Calculated properties

Formula, Space group, Theory, Maximum local magnetic moment [Bohr magnetons], Saturation magnetisation μ_0M_s [T], FM stabilisation energy against the most favourable competing order [meV per magnetic atom]
Ni4 O5 Zn1, #12, r²SCAN, 1.59, 0.00, -124